First-principles data

Q: What does PET-OMat-S (machine-learned potential) give for NbVAg₂O₆ (R3)?
A: The lowest zone-center optical phonon frequency (negative if imaginary) is 67.77 1/cm.

Q: What does PET-MAD-S 1.6 (machine-learned potential) give for In₂ScYN₄ (Pmmm) (+1% uniaxial strain along [001])?
A: The lowest zone-center optical phonon frequency (negative if imaginary) is 110.5 1/cm.

Q: What does PBEsol give for Zn3HgTe4 (P63mc)?
A: The lowest zone-center optical phonon frequency (negative if imaginary) is 25.78 1/cm.

Task: estimate the SevenNet-0 (machine-learned potential) result for ordered Ge₀.₃₇₅Si₀.₆₂₅ (Amm2) (+2% biaxial strain in the (100) plane, other dimensions held).
Answer: lowest zone-center optical phonon frequency (negative if imaginary) 95.18 1/cm